Calculated properties

PBEsol ΔSCF on r²SCAN+rVV10 geometries predicts that a surface N atom (bonded to H and Si, and to Zr of the adsorbate; accepting an H bond from N, donating an H bond to N; 0.1 Å above the adsorbate-free surface's top heavy atom) beside the adsorbed product of the step N-H* + Zr(NEtMe)4 → N-Zr(NEtMe)3* + HNEtMe on (0001) face of beta-Si₃N₄ bearing 6.0 NH₂ and 6.0 NH species per square nanometre (coverage 0.67 per nm²) (remark: its lab check passed, but had no case like this; the product may have lower forms) has a N 1s core ionization energy (relative to the vacuum level of the surface with no adsorbate, calibrated using one experimental peak) of 400.32 eV and a N 1s BE shift from the substrate signal of -0.24 eV.